Calculated properties

ordered Mg0.5Zn0.5Se (P-4m2, no. 115), interstitial Pt, ordered phase of the alloy | r²SCAN+rVV10 | closest platinum–selenium distance, charge state +2: 2.60 angstrom | closest platinum–selenium distance, charge state +1: 2.33 angstrom | closest platinum–zinc distance, charge state 0: 2.36 angstrom